## In2S2Se (Imm2)
hybrid DFT (HSE06) results
theoretical band gap E_g: 1.21 eV

## MnTiF6 (Fm-3m), -1% uniaxial strain along [111]
DD-RSH-CAM results
theoretical band gap E_g: 8.38 eV